Relaxed structures from a DFT study of Sn on Zn's site in ZnTe (F-43m)

They can include metastable forms and reference structures, such as a clean host or a free molecule. Learned potentials proposed many of the starting structures, and made any amorphous part.

A periodic cell (SnTe128Zn127, charge +2), relaxed in DD-r2SCAN (12.7% exact exchange):
256
Lattice="-12.2229 12.2229 12.2229 12.2229 -12.2229 12.2229 12.2229 12.2229 -12.2229" pbc="T T T"
Zn 12.142 9.092 -9.092
Zn 9.091 12.143 -9.092
Te 7.633 7.634 -7.634
Te 13.759 7.632 -7.632
Te 10.691 10.691 -7.609
Te 7.632 13.759 -7.632
Zn 6.103 6.104 -6.104
Zn 12.212 6.1 -6.1
Zn 9.145 9.145 -6.082
Zn 6.099 12.213 -6.1
Te 7.639 4.583 -4.583
Te 13.751 4.583 -4.583
Te 4.582 7.64 -4.583
Te 10.695 7.635 -4.577
Te 7.634 10.695 -4.577
Te 4.583 13.751 -4.583
Zn 6.13 3.053 -3.053
Zn 12.22 3.056 -3.056
Zn 18.304 3.078 -3.078
Zn 3.052 6.13 -3.053
Zn 15.27 6.116 -3.057
Zn 3.055 12.221 -3.056
Zn 6.116 15.271 -3.057
Zn 3.077 18.305 -3.078
Zn 9.165 6.106 -3.048
Zn 6.106 9.166 -3.048
Zn 12.218 9.164 -3.044
Zn 9.163 12.218 -3.044
Te 1.603 1.603 -1.604
Te 7.651 1.529 -1.53
Te 13.747 1.529 -1.529
Te 19.831 1.531 -1.532
Te 4.59 4.591 -1.537
Te 10.697 4.584 -1.527
Te 16.799 4.588 -1.527
Te 7.639 7.64 -1.528
Te 13.75 7.639 -1.526
Te 1.529 7.651 -1.53
Te 4.583 10.697 -1.527
Te 10.694 10.694 -1.525
Te 1.528 13.747 -1.529
Te 7.639 13.75 -1.526
Te 4.587 16.799 -1.528
Te 1.531 19.832 -1.532
Sn -0.001 0 0
Zn 6.152 0 0
Zn 12.222 0 0
Zn 18.293 0 0
Zn 9.178 3.059 0.004
Zn 15.266 3.059 -0.005
Zn 6.122 6.123 0.01
Zn 12.222 6.111 0
Zn -0.001 6.153 0
Zn 3.058 9.179 0.004
Zn 9.166 9.167 0.002
Zn -0.001 12.223 0
Zn 6.111 12.223 0
Zn 3.058 15.267 -0.005
Zn -0.001 18.293 0
Zn 3.13 3.131 0.08
Te 7.651 -1.529 1.529
Te 13.747 -1.529 1.529
Te 19.831 -1.532 1.532
Te 4.613 1.532 1.531
Te 10.698 1.529 1.528
Te 16.794 1.529 1.529
Te 1.531 4.614 1.531
Te 7.646 4.588 1.527
Te 13.748 4.584 1.527
Te 4.587 7.646 1.527
Te 10.695 7.639 1.525
Te -1.53 7.651 1.529
Te 1.528 10.698 1.528
Te 7.639 10.695 1.526
Te -1.529 13.747 1.528
Te 4.583 13.749 1.527
Te 1.529 16.794 1.529
Te -1.532 19.832 1.531
Te 1.603 -1.604 1.603
Te -1.604 1.604 1.604
Zn 15.279 6.106 3.048
Zn 12.227 9.164 3.044
Zn 9.163 12.227 3.044
Zn 6.106 15.28 3.048
Zn 6.13 -3.053 3.053
Zn 12.22 -3.056 3.056
Zn 18.304 -3.078 3.078
Zn 9.178 0.004 3.059
Zn 15.266 -0.005 3.059
Zn 3.131 0.08 3.131
Zn 0.079 3.131 3.131
Zn 6.14 3.078 3.078
Zn 12.224 3.056 3.056
Zn 18.315 3.053 3.053
Zn -3.054 6.13 3.053
Zn 3.077 6.141 3.078
Zn 9.174 6.116 3.057
Zn 0.004 9.179 3.059
Zn 6.116 9.175 3.057
Zn -3.056 12.221 3.056
Zn 3.055 12.225 3.056
Zn -0.005 15.267 3.059
Zn -3.078 18.305 3.078
Zn 3.052 18.315 3.053
Te 7.639 -4.583 4.582
Te 13.751 -4.583 4.583
Te 4.59 -1.537 4.591
Te 10.697 -1.527 4.583
Te 16.799 -1.527 4.588
Te 1.531 1.532 4.614
Te 7.646 1.527 4.588
Te 13.748 1.527 4.584
Te -1.537 4.591 4.591
Te 4.588 4.589 4.589
Te 10.694 4.583 4.583
Te 16.805 4.583 4.583
Te -4.583 7.64 4.583
Te 1.527 7.646 4.588
Te 7.64 7.64 4.583
Te 13.75 7.635 4.576
Te -1.528 10.697 4.584
Te 4.582 10.694 4.583
Te 10.693 10.693 4.571
Te 1.527 13.748 4.584
Te -4.584 13.751 4.583
Te 7.634 13.75 4.576
Te -1.528 16.799 4.588
Te 4.582 16.806 4.582
Zn 6.103 -6.104 6.104
Zn 12.212 -6.1 6.1
Zn 3.052 -3.053 6.13
Zn 15.27 -3.057 6.116
Zn 9.165 -3.048 6.106
Zn 6.123 0.01 6.123
Zn 12.222 0 6.111
Zn 15.279 3.048 6.106
Zn -3.054 3.053 6.13
Zn 3.077 3.078 6.141
Zn 9.174 3.057 6.116
Zn -6.104 6.104 6.104
Zn 0.009 6.123 6.123
Zn 6.118 6.119 6.119
Zn 12.232 6.1 6.1
Zn -3.049 9.166 6.106
Zn 3.056 9.175 6.116
Zn 9.169 9.17 6.092
Zn -6.1 12.213 6.1
Zn -0.001 12.223 6.111
Zn 6.099 12.233 6.1
Zn -3.057 15.271 6.116
Zn 3.048 15.28 6.106
Zn -0.001 0 6.153
Te 7.633 -7.634 7.634
Te 13.759 -7.632 7.632
Te 4.582 -4.583 7.64
Te 10.695 -4.577 7.635
Te 7.639 -1.528 7.64
Te 13.75 -1.526 7.639
Te 4.587 1.527 7.646
Te 10.695 1.526 7.639
Te -4.583 4.583 7.64
Te 1.527 4.588 7.646
Te 7.64 4.583 7.64
Te 13.75 4.577 7.635
Te -7.634 7.634 7.634
Te -1.529 7.64 7.64
Te 4.582 7.64 7.64
Te 10.686 7.632 7.632
Te -4.577 10.695 7.635
Te 1.525 10.695 7.639
Te 7.631 10.686 7.632
Te -7.633 13.759 7.632
Te -1.526 13.75 7.639
Te 4.576 13.75 7.635
Te 1.529 -1.529 7.651
Te -1.53 1.529 7.651
Zn 12.142 -9.092 9.092
Zn 9.145 -6.082 9.145
Zn -6.083 9.145 9.145
Zn 12.302 9.092 9.091
Zn -9.092 12.143 9.092
Zn 9.091 12.303 9.092
Zn 6.106 -3.048 9.166
Zn 12.218 -3.044 9.164
Zn 3.059 0.004 9.179
Zn 9.166 0.002 9.167
Zn 12.227 3.044 9.164
Zn 0.004 3.059 9.179
Zn 6.116 3.057 9.175
Zn -3.049 6.106 9.166
Zn 3.056 6.116 9.175
Zn 9.169 6.092 9.17
Zn 0.002 9.167 9.167
Zn 6.092 9.17 9.17
Zn -3.045 12.218 9.164
Zn 3.043 12.227 9.164
Te 10.619 10.619 10.619
Te 10.691 -7.609 10.691
Te 7.634 -4.577 10.695
Te 4.583 -1.527 10.697
Te 10.694 -1.525 10.694
Te 1.528 1.529 10.698
Te 7.639 1.526 10.695
Te -1.528 4.584 10.697
Te 4.583 4.583 10.694
Te 10.693 4.571 10.693
Te -4.577 7.635 10.695
Te 1.525 7.639 10.695
Te 7.631 7.632 10.686
Te -7.609 10.691 10.691
Te -1.525 10.694 10.694
Te 4.571 10.693 10.693
Zn 9.091 -9.092 12.143
Zn -9.092 9.092 12.143
Zn 6.099 -6.1 12.213
Zn 3.055 -3.056 12.221
Zn 9.163 -3.044 12.218
Zn -0.001 0 12.223
Zn 6.111 0 12.223
Zn 9.163 3.044 12.227
Zn -3.056 3.056 12.221
Zn 3.055 3.056 12.225
Zn -6.1 6.1 12.213
Zn -0.001 6.111 12.223
Zn 6.099 6.1 12.233
Zn -3.045 9.164 12.218
Zn 3.043 9.164 12.227
Zn 9.091 9.092 12.303
Te 1.528 -1.529 13.747
Te -1.529 1.529 13.747
Te 4.583 1.527 13.748
Te 1.527 4.584 13.748
Te 7.632 -7.632 13.759
Te 4.583 -4.583 13.751
Te 7.639 -1.526 13.75
Te -4.584 4.583 13.751
Te 7.635 4.577 13.75
Te -7.633 7.632 13.759
Te -1.526 7.639 13.75
Te 4.576 7.635 13.75
Zn 6.116 -3.057 15.271
Zn 3.059 -0.005 15.267
Zn 6.106 3.048 15.28
Zn -0.005 3.059 15.267
Zn -3.057 6.116 15.271
Zn 3.048 6.106 15.28
Te 4.587 -1.527 16.799
Te 1.529 1.529 16.794
Te -1.528 4.588 16.799
Te 4.582 4.583 16.806
Zn 3.077 -3.078 18.305
Zn -0.001 0 18.293
Zn -3.078 3.078 18.305
Zn 3.052 3.053 18.315
Te 1.531 -1.532 19.832
Te -1.532 1.532 19.832

A periodic cell (SnTe128Zn127, charge +1, net moment 1 μB), relaxed in DD-r2SCAN (12.7% exact exchange):
256
Lattice="-12.2229 12.2229 12.2229 12.2229 -12.2229 12.2229 12.2229 12.2229 -12.2229" pbc="T T T"
Te 10.693 13.75 -10.695
Zn 12.221 9.172 -9.166
Zn 9.166 12.223 -9.167
Te 7.637 7.649 -7.629
Te 10.694 10.696 -7.639
Te 7.639 13.749 -7.639
Zn 6.115 6.11 -6.11
Zn 12.221 6.112 -6.107
Zn 9.169 9.173 -6.105
Zn 15.263 9.164 -6.114
Zn 6.116 12.221 -6.113
Zn 12.217 12.225 -6.113
Zn 9.164 15.272 -6.105
Te 7.64 4.583 -4.583
Te 4.587 7.637 -4.583
Te 10.694 7.64 -4.582
Te 16.776 7.61 -4.593
Te 7.639 10.697 -4.581
Te 13.745 10.694 -4.585
Te 10.694 13.748 -4.581
Te 4.588 13.752 -4.585
Zn 3.077 6.089 -3.062
Zn 9.166 6.111 -3.056
Zn 6.116 9.165 -3.058
Zn 12.217 9.165 -3.054
Zn 3.076 12.223 -3.056
Zn 9.166 12.223 -3.056
Zn 6.116 15.28 -3.054
Zn 15.256 6.089 -3.049
Zn 3.077 18.356 -3.049
Te 1.527 1.527 -1.529
Te 7.641 1.525 -1.528
Te 13.749 1.526 -1.528
Te 19.864 1.528 -1.53
Te 4.593 4.573 -1.527
Te 10.693 4.583 -1.528
Te 16.803 4.579 -1.528
Te 1.557 7.609 -1.518
Te 7.639 7.64 -1.529
Te 13.746 7.637 -1.528
Te 4.588 10.693 -1.526
Te 10.694 10.697 -1.53
Te 7.638 13.748 -1.53
Te 1.542 13.753 -1.525
Te 4.587 16.809 -1.528
Te 1.529 19.866 -1.528
Zn 3.054 3.054 -0.004
Zn 9.165 3.057 -0.005
Zn 15.277 3.051 -0.001
Zn 21.387 3.051 0.002
Zn 0.002 6.096 0.003
Zn 6.112 6.112 -0.004
Zn 12.218 6.11 -0.001
Zn 18.323 6.096 0.011
Zn 3.07 9.164 0.003
Zn 9.164 9.173 -0.006
Zn 15.262 9.156 0.011
Zn 6.116 12.225 0.002
Zn 12.217 12.221 0.002
Zn 3.071 15.289 0.011
Zn 9.169 15.272 -0.006
Zn 0.01 18.35 0.011
Zn 0.07 12.262 0.071
Te 19.863 -1.527 1.527
Te 4.581 1.527 1.524
Te 10.696 1.529 1.523
Te 16.816 1.529 1.518
Te 1.53 4.578 1.531
Te 7.639 4.586 1.524
Te 13.753 4.586 1.522
Te 19.862 4.579 1.53
Te 4.588 7.636 1.531
Te 10.695 7.649 1.518
Te 16.804 7.638 1.529
Te 7.639 10.696 1.527
Te 13.746 10.695 1.53
Te 4.587 13.75 1.53
Te 10.694 13.749 1.527
Te -1.526 13.753 1.543
Te 1.529 16.808 1.529
Te 7.637 16.796 1.518
Te -1.529 19.866 1.53
Te 4.58 19.859 1.522
Te 1.517 22.916 1.518
Te -1.519 7.609 1.558
Te 1.557 10.685 1.558
Zn 3.033 0.006 3.034
Zn 9.166 0 3.035
Zn 15.3 -0.007 3.034
Zn 6.1 3.067 3.04
Zn 12.225 3.058 3.041
Zn 9.16 6.133 3.034
Zn 18.338 -3.054 3.055
Zn -0.005 3.054 3.055
Zn 18.335 3.051 3.057
Zn -3.063 6.089 3.078
Zn 3.053 6.113 3.054
Zn 15.276 6.109 3.058
Zn 0.002 9.164 3.071
Zn 6.112 9.172 3.055
Zn 12.218 9.168 3.057
Zn -3.056 12.223 3.077
Zn 3.077 12.229 3.078
Zn 9.166 12.223 3.056
Zn 0.01 15.289 3.071
Zn 6.115 15.277 3.057
Zn 3.057 18.336 3.058
Zn -3.05 18.356 3.078
Te 4.553 -1.538 4.554
Te 10.697 -1.531 4.569
Te 16.81 -1.527 4.581
Te 1.523 1.527 4.581
Te 7.636 1.53 4.568
Te 13.779 1.537 4.554
Te -1.527 4.573 4.594
Te 4.581 4.585 4.582
Te 10.704 4.613 4.554
Te 16.811 4.586 4.581
Te -4.584 7.637 4.588
Te 1.53 7.636 4.589
Te 7.639 7.643 4.581
Te 13.753 7.645 4.581
Te -1.527 10.693 4.589
Te 4.593 10.694 4.594
Te 10.693 10.695 4.584
Te 1.53 13.75 4.588
Te 7.64 13.75 4.584
Te -4.586 13.752 4.588
Te -1.529 16.808 4.588
Te 4.58 16.801 4.581
Te 1.522 19.859 4.581
Zn 9.205 -3.127 6.041
Zn 6.04 0.039 6.041
Zn 12.293 -0.039 6.041
Zn 9.127 3.127 6.041
Zn 15.293 -3.067 6.101
Zn 3.039 3.067 6.101
Zn 15.293 3.058 6.109
Zn -6.111 6.11 6.116
Zn -0.005 6.112 6.113
Zn 6.1 6.127 6.101
Zn 12.225 6.127 6.109
Zn -3.058 9.165 6.116
Zn 3.054 9.172 6.113
Zn 9.165 9.172 6.11
Zn -6.114 12.221 6.116
Zn 0.001 12.224 6.116
Zn 6.117 12.225 6.118
Zn 12.216 12.22 6.118
Zn -3.055 15.28 6.116
Zn 3.056 15.277 6.116
Zn 9.168 15.273 6.11
Zn 6.108 18.319 6.109
Te 7.493 -1.673 7.494
Te 10.839 1.673 7.494
Te 10.697 -4.599 7.637
Te 13.765 -1.531 7.637
Te 4.568 1.53 7.637
Te -4.584 4.583 7.641
Te 1.523 4.586 7.64
Te 7.636 4.599 7.637
Te 13.779 4.613 7.63
Te -7.63 7.649 7.638
Te -1.53 7.64 7.64
Te 4.581 7.643 7.64
Te 10.696 7.644 7.638
Te -4.582 10.697 7.639
Te 1.527 10.696 7.64
Te 7.641 10.695 7.642
Te -7.639 13.749 7.64
Te -1.531 13.748 7.639
Te 4.583 13.75 7.641
Te 10.692 13.751 7.642
Te 1.517 16.796 7.638
Te 7.637 16.801 7.638
Zn 12.293 -3.127 9.128
Zn 6.04 3.126 9.128
Zn 9.166 -6.132 9.167
Zn 6.04 -3.127 9.207
Zn 3.034 0 9.167
Sn 9.167 -0.001 9.168
Zn -0.006 3.057 9.165
Zn 12.293 3.126 9.207
Zn -3.056 6.111 9.167
Zn 3.033 6.133 9.161
Zn 9.166 6.132 9.167
Zn -6.106 9.173 9.17
Zn -0.007 9.173 9.165
Zn 6.109 9.172 9.165
Zn 12.224 9.172 9.169
Zn -9.168 12.223 9.167
Zn -3.056 12.223 9.167
Zn 3.055 12.223 9.167
Zn 9.167 12.223 9.167
Zn -6.106 15.272 9.165
Zn -0.007 15.272 9.17
Zn 6.109 15.273 9.169
Te 10.696 -7.644 10.696
Te 7.636 -4.599 10.698
Te 4.568 -1.531 10.698
Te 1.522 1.529 10.697
Te -1.529 4.583 10.694
Te 4.553 4.613 10.705
Te 10.697 4.599 10.698
Te -4.583 7.64 10.694
Te 1.517 7.649 10.696
Te 7.637 7.644 10.697
Te -7.639 10.696 10.694
Te -1.531 10.697 10.695
Te 4.583 10.695 10.694
Te 10.692 10.695 10.693
Te 10.84 -1.674 10.841
Te 7.494 1.673 10.84
Zn 3.04 3.058 12.225
Zn -6.108 6.112 12.221
Zn -0.002 6.11 12.218
Zn 6.108 6.127 12.226
Zn -9.167 9.172 12.222
Zn -3.055 9.165 12.218
Zn 3.056 9.168 12.218
Zn 9.168 9.172 12.225
Zn -6.114 12.225 12.218
Zn 0.001 12.221 12.218
Zn 6.117 12.22 12.217
Zn 12.216 12.225 12.217
Zn 9.127 -3.127 12.294
Zn 6.04 -0.039 12.294
Zn 9.206 3.126 12.294
Te -1.529 7.637 13.747
Te -4.586 10.694 13.746
Te 1.529 10.695 13.747
Te 7.636 -1.531 13.766
Te 4.554 1.537 13.78
Te 1.522 4.586 13.754
Te 7.629 4.613 13.78
Te 4.58 7.645 13.754
Zn 6.1 -3.067 15.294
Zn 3.033 -0.007 15.3
Zn -0.002 3.051 15.278
Zn 6.108 3.058 15.294
Zn -3.05 6.089 15.257
Zn 3.057 6.109 15.277
Zn -6.115 9.164 15.263
Zn 0.01 9.156 15.263
Te 4.581 -1.527 16.811
Te 1.517 1.529 16.817
Te -1.529 4.579 16.804
Te 4.58 4.586 16.812
Te -4.594 7.61 16.777
Te 1.529 7.638 16.805
Zn 3.054 -3.054 18.339
Zn 3.056 3.051 18.336
Zn 0.01 6.096 18.324
Te 1.527 -1.527 19.864
Te 1.529 4.579 19.863
Zn 0.001 3.051 21.388

A periodic cell (SnTe128Zn127), relaxed in DD-r2SCAN (12.7% exact exchange):
256
Lattice="-12.2229 12.2229 12.2229 12.2229 -12.2229 12.2229 12.2229 12.2229 -12.2229" pbc="T T T"
Zn 12.222 9.165 -9.166
Zn 9.167 12.223 -9.167
Te 13.749 7.638 -7.638
Te 10.696 10.694 -7.641
Te 7.637 13.749 -7.638
Zn 12.215 6.122 -6.104
Zn 9.164 9.171 -6.113
Zn 15.278 9.165 -6.111
Zn 6.111 12.224 -6.109
Te 7.629 4.59 -4.577
Te 10.688 7.649 -4.577
Te 7.64 10.696 -4.585
Te 4.584 13.752 -4.581
Te 13.74 4.636 -4.531
Zn 6.107 3.054 -3.053
Zn 18.335 3.057 -3.052
Zn 9.164 6.114 -3.053
Zn 6.112 9.166 -3.059
Zn 12.224 9.171 -3.053
Zn 9.2 12.22 -3.089
Zn 6.118 15.286 -3.066
Zn 12.215 3.063 -3.045
Zn 15.281 6.145 -3.022
Te 7.691 13.761 -1.58
Te 4.593 16.859 -1.58
Te 1.529 1.529 -1.526
Te 7.618 1.53 -1.507
Te 13.749 1.529 -1.53
Te 19.863 1.527 -1.526
Te 4.582 4.582 -1.529
Te 10.688 4.59 -1.518
Te 16.805 4.585 -1.526
Te 7.637 7.641 -1.526
Te 13.748 7.66 -1.507
Te 4.585 10.693 -1.531
Te 10.696 10.696 -1.529
Te 1.528 19.864 -1.529
Zn 3.06 9.096 -0.071
Zn 6.182 12.218 -0.071
Zn 3.05 15.35 -0.071
Zn 0.013 0.003 0.013
Zn 6.098 -0.003 0.013
Zn 12.222 0.001 -0.002
Zn 18.334 0 -0.002
Zn 3.055 3.058 0
Zn 9.164 3.054 0.004
Zn 15.277 3.056 -0.002
Zn 21.387 3.052 0.002
Zn 6.112 6.108 -0.001
Zn 12.224 6.114 0.004
Zn 18.33 6.109 0.002
Zn 9.171 9.166 -0.001
Te 1.318 10.486 1.319
Te 4.792 13.96 1.319
Te 1.533 -1.531 1.534
Te 7.637 -1.528 1.53
Te 13.756 -1.522 1.525
Te 19.86 -1.525 1.527
Te -1.527 1.529 1.53
Te 4.577 1.532 1.534
Te 10.696 1.526 1.527
Te 16.8 1.522 1.525
Te 1.526 4.586 1.527
Te 7.64 4.582 1.529
Te 13.752 4.582 1.527
Te 19.841 4.563 1.526
Te 4.585 7.636 1.526
Te 10.696 7.638 1.529
Te 7.642 10.693 1.526
Te 1.525 16.81 1.526
Te -1.53 19.864 1.529
Zn 6.111 -3.057 3.056
Zn 12.235 -3.042 3.059
Zn 18.321 -3.042 3.053
Zn 3.055 0 3.056
Zn 9.166 0 3.056
Zn 15.278 0 3.056
Zn 12.235 3.043 3.053
Zn 18.32 3.043 3.059
Zn -0.001 3.058 3.056
Zn 6.111 3.058 3.056
Zn 3.055 6.109 3.056
Zn 9.2 6.078 3.053
Zn 15.278 6.112 3.056
Zn -0.072 9.096 3.061
Zn 6.182 9.096 3.051
Zn 12.22 9.167 3.056
Sn 3.055 12.223 3.056
Zn 9.169 12.223 3.056
Zn -0.072 15.35 3.051
Zn 6.182 15.35 3.061
Zn 3.055 18.337 3.056
Te 7.64 -4.581 4.583
Te 13.752 -4.582 4.585
Te 19.841 -4.563 4.586
Te 4.577 -1.531 4.578
Te 10.696 -1.525 4.585
Te 16.8 -1.522 4.588
Te 1.533 1.532 4.578
Te 7.637 1.529 4.582
Te 13.756 1.522 4.587
Te -1.53 4.582 4.583
Te 4.584 4.586 4.585
Te 10.715 4.563 4.586
Te 16.803 4.582 4.585
Te 1.525 7.636 4.586
Te 7.691 7.587 4.594
Te 13.749 7.641 4.582
Te -1.532 10.693 4.586
Te 10.692 10.694 4.585
Te -4.582 13.752 4.585
Te 7.642 13.753 4.586
Te 4.585 16.81 4.586
Te -1.581 16.859 4.594
Te 4.792 10.486 4.793
Te 1.318 13.96 4.793
Zn 6.112 -6.107 6.113
Zn 18.33 -6.109 6.11
Zn 9.164 -3.054 6.108
Zn 15.278 -3.056 6.114
Zn 0.013 -0.003 6.099
Zn 6.098 0.003 6.099
Zn 12.222 0 6.114
Zn -3.054 3.054 6.108
Zn 3.055 3.058 6.112
Zn 9.169 3.052 6.11
Zn 15.278 3.056 6.114
Zn -0.002 6.108 6.113
Zn 6.118 6.101 6.119
Zn 12.226 6.109 6.11
Zn -3.06 9.166 6.113
Zn 9.177 9.16 6.119
Zn -6.11 12.223 6.112
Zn 12.22 12.223 6.112
Zn -3.067 15.286 6.119
Zn 3.05 9.096 6.183
Zn -0.072 12.218 6.183
Zn 6.182 12.228 6.183
Zn 3.06 15.35 6.183
Te 4.582 -4.581 7.641
Te 10.688 -4.59 7.63
Te 16.805 -4.585 7.638
Te 1.53 -1.528 7.638
Te 7.618 -1.529 7.619
Te 13.749 -1.529 7.642
Te -1.508 1.53 7.619
Te 4.581 1.529 7.638
Te 10.693 1.527 7.638
Te -4.578 4.59 7.63
Te 1.528 4.582 7.641
Te 7.645 4.574 7.646
Te 13.751 4.585 7.638
Te -1.527 7.641 7.638
Te 10.704 7.633 7.646
Te -4.586 10.696 7.641
Te 1.525 10.693 7.643
Te -7.639 13.749 7.638
Te 4.585 13.753 7.643
Te 7.637 16.805 7.638
Te 4.593 7.587 7.692
Te 7.691 10.685 7.692
Te -1.581 13.761 7.692
Zn 15.281 -6.145 9.134
Zn 9.133 0.003 9.134
Zn 15.275 6.145 9.134
Zn 9.164 -6.114 9.165
Zn 6.107 -3.054 9.165
Zn 12.215 -3.063 9.157
Zn 3.055 0 9.167
Zn 15.278 0 9.165
Zn 0.003 3.054 9.165
Zn 6.109 3.052 9.17
Zn 12.221 3.057 9.164
Zn -3.054 6.114 9.165
Zn 3.052 6.078 9.201
Zn 9.169 6.109 9.17
Zn -6.114 9.171 9.165
Zn -0.002 9.166 9.171
Zn 6.118 9.16 9.178
Zn 12.226 9.169 9.17
Zn -9.168 12.223 9.167
Zn -3.09 12.22 9.201
Zn 3.055 12.223 9.17
Zn 9.2 12.226 9.201
Te 13.74 -4.636 10.643
Te 10.642 -1.538 10.643
Te 10.688 -7.649 10.689
Te 7.629 -4.59 10.689
Te 4.584 -1.525 10.697
Te 1.526 1.526 10.697
Te 7.637 1.527 10.694
Te 13.748 1.53 10.692
Te -1.519 4.59 10.689
Te 4.585 4.563 10.716
Te 10.696 4.582 10.697
Te -4.578 7.649 10.689
Te 1.528 7.638 10.697
Te 7.645 7.633 10.705
Te -7.642 10.694 10.697
Te -1.53 10.696 10.697
Te 4.584 10.694 10.693
Te 10.715 10.693 10.716
Zn 12.215 -6.122 12.216
Zn 9.156 -3.063 12.216
Zn 3.058 -3.042 12.236
Zn -0.003 0.001 12.223
Zn 6.113 0 12.223
Zn 12.151 0.005 12.152
Zn 3.052 3.043 12.236
Zn -3.046 3.063 12.216
Zn 9.163 3.057 12.222
Zn -6.105 6.122 12.216
Zn 0.003 6.114 12.225
Zn 6.109 6.109 12.227
Zn 12.221 6.115 12.222
Zn -9.167 9.165 12.223
Zn -3.054 9.171 12.225
Zn 3.055 9.167 12.221
Zn 9.169 9.169 12.227
Te 10.642 -4.636 13.741
Te 7.64 -1.529 13.75
Te -1.53 1.529 13.75
Te 10.691 1.53 13.749
Te -4.532 4.636 13.741
Te -7.639 7.638 13.75
Te -1.508 7.66 13.749
Te 4.584 -4.582 13.753
Te 1.524 -1.522 13.757
Te 4.586 1.522 13.757
Te 1.526 4.583 13.753
Te 7.637 4.585 13.752
Te 4.581 7.641 13.75
Zn 9.133 -6.145 15.282
Zn 6.113 -3.056 15.278
Zn 3.055 0 15.279
Zn 9.164 0 15.279
Zn -0.003 3.056 15.278
Zn 6.113 3.056 15.279
Zn -3.023 6.145 15.282
Zn 3.055 6.112 15.279
Zn 9.133 6.145 15.276
Te 7.637 -4.585 16.806
Te 4.587 -1.522 16.801
Te 1.524 1.522 16.801
Te -1.527 4.585 16.806
Te 4.584 4.582 16.805
Zn 6.109 -6.109 18.331
Zn 3.052 -3.042 18.321
Zn 3.058 3.043 18.321
Zn -3.052 3.057 18.336
Zn 0.001 6.109 18.331
Te 4.585 -4.563 19.842
Te 1.525 4.563 19.842
Te 1.526 -1.525 19.861
Te -1.526 1.527 19.864
Zn 0.001 3.052 21.388
